Computed values

Q: What does r2SCAN meta-GGA give for substitutional Si on the As site at the As-core 90° Shockley partial in AlAs (space group F-43m) (Burgers vector 1/6⟨112⟩, line along ⟨110⟩, glide plane (111), core structure: glide set, with the double-period reconstruction, one defect per 16.1 Å of line)?
A: The d<sub>min</sub>(Si–X) in bulk, X = any neighboring atom, charge state -1 is 2.40 Å and the Löwdin charge of Si in the bulk, charge state -1 is -0.43 e.